Calculated properties

AlN2Y (P3m1) by PBEsol -> directionally averaged hole effective mass (harmonic mean) 1.923 m₀, Hill-averaged shear modulus G_H 42.27 GPa, Young's modulus (Voigt–Reuss–Hill average) 115.0 GPa, elastic modulus C11 199.4 GPa, elastic modulus C12 93.37 GPa, elastic modulus C13 113.6 GPa
PtSiTi (F-43m) by LDA -> density 9.174 g cm⁻³, average nearest-neighbor distance 2.516 Å, a 5.811 Å, average bond length from Si to its 4 closest atoms 2.516 Å